First-principles data

According to B3LYP-D4/C-PCM with 12 explicit outer waters, the aqueous [Bi(C6H4O2)2(H2O)]⁻ ion (square pyramidal, singlet, ligand bound by 4 phenolic O; ligand, in any protonation state: catecholate) has a ⟨r(Bi–O_phenolic)⟩ of 2.278 Å, a mean Bi–O(aqua) distance of 2.716 Å, a number of solute–outer water hydrogen bonds with the solute as donor of 2 and a number of H-bonds accepted from outer-shell waters of 8.